First-principles data

La$_{9}$Ni$_{5}$O$_{19}$ (space group Fmm2) was studied in r2SCAN, with faces that a learned potential relaxed and DFT didn't, where its 5 nm particle formation energy from slabs optimized with a machine learning potential rather than DFT equals -2.700 eV/atom. Within strained cells' stresses (r2SCAN+rVV10), ordered Ga$_{0.5}$Al$_{0.5}$Sb (space group R3m) (temperature: 300, carriers: holes, doping: 19) is found to have a longitudinal modulus used as AMSET input of 101 GPa. Pd$_{5}$Sn$_{2}$ (101) (space group Pnma) was studied in r2SCAN meta-GGA, where its E$_{surf}$ equals 1.32 J m⁻². La$_{4}$PtSi$_{5}$O$_{18}$ (space group P1) was studied in r2SCAN meta-GGA, where its modulus of rigidity (G) equals 35 GPa and its elastic modulus equals 92 GPa. Within r2SCAN, against HSE06's band edges, the Au interstitial in Sr$_{2}$Si$_{5}$N$_{8}$ (space group Pmn2$_{1}$) is found to have a donor energy level below the bottom of the conduction band of 2.18 eV, a trap depth of the deepest defect level, relative to the nearest band edge of 2.18 eV and an acceptor ionization energy ΔE$_{A}$ from the valence band edge of 2.50 eV. Within G0W0@r2SCAN, Ba$_{2}$LaNbO$_{6}$ (space group C2/m) is found to have a computed electronic energy gap E$_{g}$ in the G0W0 approximation of 4.95 eV. Within r2SCAN meta-GGA, Hf15Bi (space group P-6m2) (no spin) is found to have a density of 13.38 g/cm^3, a cohesion energy of 6.11 eV/atom and a D(E$_{F}$) of 0.949 per eV per atom. Within r2SCAN meta-GGA, interstitial Ga in Hf5ZrC4 (space group C2/m) is found to have an E$_{b}$ of one added Ga atom of -1.12 eV, a relaxation volume of one Ga interstitial of 17.5 Å3 and a change in total magnetic moment of the cell on adding one Ga atom of 0.00 μ_B.